Simulation summary

Within r2SCAN+rVV10, H2 adsorbed on methylated amorphous SiO2 (a model of SiOCH), with 2.8 Si-CH3 and 1.4 OH per nm², carrying the product of O-H* + MoOCl4 → O-MoOCl3* + HCl (1.45 nm² cell) (remark: one patch of a glass that a learned potential made; the reference surface relaxed to a lower form; the slab may have a lower form) is found to have a closest H···O contact, H of the molecule to O of the surface of 2.84 Å and a net charge of the adsorbed molecule by Bader charge analysis of 0.00 e.